DFT results

transition-state theory on rev-vdW-DF2//r2SCAN+rVV10 gives the reaction RuO4 → RuO3* + O* at a full inhibitor layer of methanesulfonic acid (bound by MeSO3H → CH3SO3* + ½ H2; 5.6 per nm²) on pristine TiN(100) (supercell area 1.78 nm², p_gas = 10 Pa) (remark: not checked against measurements; from a constrained structure, not a true saddle; its electronic state is in doubt; the adsorbed precursor is ionized, so this holds only at about one per cell; with estimated vibrations) a log10 of the rate constant of the reaction from the adsorbed state in s⁻¹ (250 °C) of -32.0.
transition-state theory on rev-vdW-DF2//r2SCAN+rVV10 gives dimethylbis(methylcyclopentadienyl)hafnium adsorbed on a full inhibitor layer of butanethiol (bound by BuSH → C4H9S* + ½ H2; 5.7 per nm²), less one molecule per cell, on clean Ru(0001) (supercell area 1.57 nm², p_gas = 10 Pa) (remark: not checked against measurements; with estimated vibrations) a log10 of the equilibrium fractional coverage by the intact molecule, ignoring reactions (250 °C) of -9.3.
transition-state theory on r2SCAN+rVV10 predicts that the reaction [C6H6N]* + Ru(EtCp)2 → EtCp* + [C6H6N]Ru(EtCp) (Ru(EtCp)2 = bis(ethylcyclopentadienyl)ruthenium) at a full inhibitor layer of aniline (bound by aniline + OH* → C6H6N* + H2O; 2.7 per nm²) on a-MoO₃ surface (4.1 OH nm⁻²) representing the native oxide of molybdenum (supercell area 1.46 nm², p_gas = 10 Pa) (remark: not checked against measurements; a structure isn't fully relaxed; from a constrained structure, not a true saddle; one patch of a glass that a learned potential made; with estimated vibrations) has a log10 of the prefactor of the reaction from the adsorbed state in s⁻¹ (250 °C) of 13.6 and a log10 of the rate constant of the reaction from the adsorbed state in s⁻¹ (250 °C) of -7.4.
HSE06-D3(BJ)//r2SCAN+rVV10 predicts that the reaction [C2H3O2]* + MoO2(acac)2 → acac* + [C2H3O2]MoO2(acac)* (MoO2(acac)2 = bis(acetylacetonato)dioxomolybdenum) at a full inhibitor layer of acetic acid (bound by AcOH + OH* → C2H3O2* + H2O; 5.4 per nm²), less one molecule per cell, on amorphous Al2O3 with 7.2 OH per nm² (1.11 nm² cell) (remark: not checked against measurements; one patch of a glass that a learned potential made; the reference layer relaxed to a lower form; the slab has a lower form) has a reaction energy (from the separated reactants to the adsorbed products) of 0.48 eV.
RPBE//r2SCAN+rVV10 predicts that NH3 adsorbed on a full inhibitor layer of butanethiol (bound by BuSH → C4H9S* + ½ H2; 6.1 per nm²) on clean W(110) (surface cell area 1.48 nm²) (remark: r2SCAN+rVV10 missed its lab check on layers' densities and losses; includes a rearrangement of the surface) has a molecular adsorption energy (negative if bound) of 0.94 eV.
transition-state theory on HSE06-D3(BJ)//r2SCAN+rVV10 predicts that tricarbonyl(2,3-dimethylbutadiene)ruthenium adsorbed on chlorinated monoclinic HfO2(-111), with 2.3 terminal Cl and 6.9 bridging Cl per nm² (1.31 nm² cell, gas at 10 Pa) (remark: not checked against measurements; includes the strain of a crowded layer) has a log10 of the equilibrium fractional coverage by the intact molecule, ignoring reactions (250 °C) of -7.9.
optB88-vdW//r2SCAN+rVV10 predicts that the reaction O-H* + RuCp2 → O-Ru(C5H5)* + CpH (RuCp2 = bis(cyclopentadienyl)ruthenium) on alpha-cristobalite SiO₂(101) with 4.9 surface hydroxyls per nm² present as single silanols (surface cell area 1.63 nm²) (remark: r2SCAN+rVV10 missed its lab check on barriers) has an activation barrier (from the adsorbed state) of 1.66 eV and a transition-state energy (relative to the separated reactants) of 0.72 eV.
transition-state theory on rev-vdW-DF2//r2SCAN+rVV10 predicts that the reaction Si-H* + MoCl5 → Si-Cl* + MoHCl4 on H-terminated Si(110) (one H per top-layer Si atom) (supercell area 1.25 nm², p_gas = 10 Pa) (remark: this method missed its lab check on sticking probabilities) has a log10 of the net rate per site in s⁻¹, ignoring competing reactions (150 °C) of -6.0, a log10 of the net rate per site in s⁻¹, ignoring competing reactions (250 °C) of -5.0, a log10 of the net rate per site in s⁻¹, ignoring competing reactions (350 °C) of -4.2 and a log10 of the net rate per site in s⁻¹, ignoring competing reactions (450 °C) of -3.7.
transition-state theory on r2SCAN+rVV10 (no better than guessing on published processes) predicts that the initial uptake of MoOCl4 with no inhibitor on TiN(111), with a full layer of NH in the places of the next N versus amorphous SiO2 with 4.1 OH per nm² (p_precursor = 10 Pa) (remark: this method missed its lab check on sticking probabilities; first steps on ideal surfaces, not a film's selectivity; one patch of a glass that a learned potential made; the slab has a lower form; this approach missed its lab check on selectivity; uptake on NH-covered TiN may be too high) has a log10 of the uptake rate on NH-covered TiN over that on SiO2 (250 °C) of 1.2, a log10 of the uptake rate on NH-covered TiN over that on SiO2 (400 °C) of 1.8 and a log10 of the uptake rate on NH-covered TiN over that on SiO2 (550 °C) of 2.3.
transition-state theory on optB88-vdW//r2SCAN+rVV10 predicts that the reaction Hf(MeCp)2Me2 → Hf(MeCp)Me2* + MeCp* (Hf(MeCp)2Me2 = dimethylbis(methylcyclopentadienyl)hafnium) on clean Cu(111) (supercell area 1.48 nm², p_gas = 10 Pa) (remark: r2SCAN+rVV10 missed its lab check on sticking probabilities; the product can fall back, so it assumes a further step that takes 1 s; the saddle may be that of another motion; with estimated vibrations) has a log10 of the net rate per site in s⁻¹, ignoring competing reactions (150 °C) of -8.1, a log10 of the net rate per site in s⁻¹, ignoring competing reactions (250 °C) of -7.2, a log10 of the net rate per site in s⁻¹, ignoring competing reactions (350 °C) of -8.0 and a log10 of the net rate per site in s⁻¹, ignoring competing reactions (450 °C) of -8.8.
ωB97M-V//r2SCAN+rVV10 gives the reaction N-H* + HfCp(NMe2)3 → N-Hf(NMe2)3* + CpH (HfCp(NMe2)3 = (cyclopentadienyl)tris(dimethylamido)hafnium) on amorphous Si₃N₄ with surface densities of 4.3 NH₂ and 4.3 NH per nm² (surface cell area 1.16 nm²) (remark: not checked against measurements; its edge-sharing tetrahedra may be unusually reactive; one patch of a glass that a learned potential made; the slab has a lower form) a reaction energy (from the separated reactants to the adsorbed products) of -0.71 eV, a reaction energy (from the separated reactants to the separated products) of -0.26 eV and a desorption energy of the gaseous product of 0.45 eV.
optB88-vdW//r2SCAN+rVV10 gives the reaction MoO2Cl2 → MoOCl2* + O* at a full inhibitor layer of aniline (bound by aniline → C6H6N* + ½ H2; 3.9 per nm²) on Mo(110)-(2×1)-O (0.5 ML, threefold hollow sites) (surface cell area 1.82 nm²) (remark: not checked against measurements; the top may be a constrained point on the way into the layer) a transition-state energy (relative to the separated reactants) of 0.49 eV and a shift of the transition-state energy by the inhibitor (inhibited less uninhibited surface, each at its best site) of 2.37 eV.
rev-vdW-DF2//r2SCAN+rVV10 predicts that the reaction O-H* + HfCp(NMe2)3 → O-Hf(NMe2)3* + CpH (with further changes of bonds; HfCp(NMe2)3 = (cyclopentadienyl)tris(dimethylamido)hafnium) on hydroxylated rutile SnO₂(110), with 4.7 terminal OH and 4.7 bridging OH per nm² (surface cell area 1.29 nm²) (remark: not checked against measurements; sensitive to the slab's thickness; the gaseous product is hardly bound there) has a reaction energy (from the separated reactants to the adsorbed products) of 0.21 eV.
transition-state theory on r2SCAN+rVV10 gives the reaction Ru(EtCp)2 → C14H17Ru* + H* (by C-H scission, and then H2O leaves to the gas; Ru(EtCp)2 = bis(ethylcyclopentadienyl)ruthenium) at a full inhibitor layer of pyridine (bound by pyridine → pyridine*; 1.9 per nm²) on disordered RuO₂/Ru(0001) with 3.8 OH nm⁻², a stand-in for ruthenium's native oxide (supercell area 1.57 nm², p_gas = 10 Pa) (remark: not checked against measurements; one patch of a glass that a learned potential made; the reference layer relaxed to a lower form; with estimated vibrations) a log10 of the net rate per site in s⁻¹, ignoring competing reactions (150 °C) of -3.6, a log10 of the net rate per site in s⁻¹, ignoring competing reactions (250 °C) of -3.1 and a log10 of the net rate per site in s⁻¹, ignoring competing reactions (350 °C) of -2.8.
transition-state theory on rev-vdW-DF2//r2SCAN+rVV10 gives the reaction Hf(NMe2)4 → C8H23HfN4* + H* (by C-H scission; Hf(NMe2)4 = tetrakis(dimethylamido)hafnium) at a full inhibitor layer of butanethiol (bound by BuSH → C4H9S* + ½ H2; 6.5 per nm²) on bare NiAl(110) (0.92 nm² cell, gas at 10 Pa) (remark: not checked against measurements; a surface atom is drawn up, over an unknown barrier; crowded by its periodic images; from a constrained structure, not a true saddle; the final products' energy is unknown; the inhibitors move aside, over an unknown barrier; with estimated vibrations) a log10 of the net rate per site in s⁻¹, ignoring competing reactions (150 °C) of -81.9, a log10 of the net rate per site in s⁻¹, ignoring competing reactions (250 °C) of -67.5 and a log10 of the net rate per site in s⁻¹, ignoring competing reactions (350 °C) of -57.7.
optB88-vdW//r2SCAN+rVV10 predicts that (dimethylamino)trimethylsilane adsorbed on bare β-Mo2N(001) (1.44 nm² cell) (remark: not checked against measurements; its electronic state is in doubt; r2SCAN+rVV10's magnetism here may be an artefact; the slab has a lower form) has a molecular adsorption energy (negative if bound) of -1.44 eV.
ωB97M-V//r2SCAN+rVV10 predicts that the reaction MoO(OH)(acac)2* + H2 → MoHO(OH)(acac)* + Hacac on AlN(0001), with NH2 on three in four of the top Al atoms and NH3 on the rest, carrying the product of N-H* + MoO2(acac)2 → N-MoO(OH)(acac)2* (surface cell area 1.00 nm²) (remark: not checked against measurements; an unconfirmed saddle; the polar slab has an unscreened field; the precursor's own reaction is doubtful; the saddle covers only part of the step) has a transition-state energy (relative to the separated reactants) of 0.84 eV.
rev-vdW-DF2//r2SCAN+rVV10 predicts that the reaction C6H17N2Si* → CH2* + C5H15N2Si* at a full inhibitor layer of bis(dimethylamino)dimethylsilane (bound by SiMe2(NMe2)2 → SiC6H17N2* + ½ H2; 0.7 per nm²) on clean Co(0001) (surface cell area 1.47 nm²) (remark: r2SCAN+rVV10 missed its lab check on layers' densities and losses; the products may lie far above their lowest places) has a reaction energy (to the adsorbed products) of -0.12 eV.